Simulation summary

Crystal & Symmetry & System & Method & Remark & Result \\
\hline
CuRbTe3 & C2/c, no. 15 & copper-site zinc, 1 in 6 & HSE06 hybrid DFT & doubtful & density of states within about 0.4 eV of the Fermi energy 0.268 states/eV per atom \\
Fe3MnSi4 & R3, no. 146 & silicon-site gallium (next to 6 Fe, 1 Mn and 6 Si), 1 in 16 & r2SCAN meta-GGA & doubtful & substitution energy E_sub 0.6 eV \\
In2Rh & Fm-3m, no. 225 & - & LDA+SOC & - & density of states within about 0.2 eV of the Fermi energy 0.528 states/eV per atom; average Fermi velocity 8.166 10⁵ m/s \\
Al3Ca2Pd & R-3m, no. 166 & - & optB88-vdW & - & density of states within about 0.4 eV of the Fermi energy 0.491 states/eV per atom \\